First-principles data

monoclinic Zn3K2O4 (C2/c, #15), fluorine-for-oxygen substitution (F_O) (site 1 of 2), 1-in-16 replacement by r2SCAN -> a-axis lattice constant 14.78 Å, unit-cell parameter b 6.393 Å, length of lattice vector c 5.817 Å, volume change per atom 2.360 %
tetragonal FeCrV (P4/nmm, #129), (1 0 0) facet, film 7.1 angstroms in thickness by TM (remark: doubtful) -> workfunction 4.1 eV
Cd4Zn4S5Te3 (P3m1), neutral Te vacancy (next to 1 Cd and 3 Zn), 48-atom cell, from the pure elements by HSE06 -> formation energy 3.1 eV
trigonal CoFe4Mn (P3m1, #156) by PBEsol (remark: without LO-TO splitting) -> highest phonon wavenumber at q = 0 (without LO–TO splitting) 330 cm^-1
BiSeBr (P63mc), sheet, 2 layers by HSE12 (remark: doubtful) -> electron affinity 5.1 eV
orthorhombic Zn5Cd3Se8 (Pmm2, #25), neutral hydrogen in an interstitial position (H_i), periodic cell with 32 atoms by r2SCAN -> displacement d_max of the most displaced host atom 0.145 Å
CsBr2 (I4/mmm), (110) surface, 13.8 Å film by r2SCAN -> E_surf 0.1 J m-2
tetragonal Pd9TiMg2 (P4/mmm, #123), scandium-for-titanium substitution (Sc_Ti), 1-in-4 replacement by r2SCAN -> substitutional energy -0.6 eV
tetragonal Cu7Ag2 (I4/mmm, #139) by r2SCAN -> formation energy from the elements 0.1 eV per atom
monoclinic gold(I) iodide (C2/m, #12), neutral vacancy on the iodine sublattice (V_I), 32-atom supercell, I-rich conditions by rVV10 -> formation energy 2.0 eV
tetragonal Mn3Sr2As2O2 (I4/mmm, #139), (1 0 0) facet, film 3.9 angstroms in thickness by r2SCAN (remark: doubtful) -> workfunction 2.6 eV
monoclinic BiAuCaSe3 (P21/m, #11), (1 0 0) facet, film 15.1 angstroms in thickness by PET-OMat-S (machine-learned potential) -> E_surf 0.4 J m-2